Simulation summary

TiLi (space group P4/nmm) by PBEsol => electronic DOS in a window of about ±0.4 eV centered on the Fermi energy 0.762 states/eV per atom